DFT results

r²SCAN predicts that Sr2NiRhO6 in P21/c has a ρ$_{calc}$ of 6.06 g/cm³, an energy relative to the most stable decomposition products of 53 meV per atom and a crystal binding energy relative to isolated atoms of 4.91 eV per atom. r2SCAN+rVV10 predicts that ordered GaSe$_{0.25}$S$_{0.75}$ in P3m1 has a ρ$_{calc}$ of 4.22 g/cm³, an energy relative to the most stable decomposition products of 9 meV per atom and a crystal binding energy relative to isolated atoms of 3.75 eV per atom. r2SCAN+D4 gives NHS$_{4}$Cl$_{4}$ in P1 a ρ$_{calc}$ of 1.86 g/cm³ and an energy relative to the most stable decomposition products of 227 meV per atom. PBE predicts that Sc$_{2}$CaSrO$_{5}$ in C2/m has a ρ$_{calc}$ of 4.17 g/cm³, an energy relative to the most stable decomposition products of 37 meV per atom and a crystal binding energy relative to isolated atoms of 6.25 eV per atom.